With DD-r2SCANH with spin-orbit coupling, we obtain for GeAs2Se4 [R-3m] a theoretical E_gap of 0.7 eV.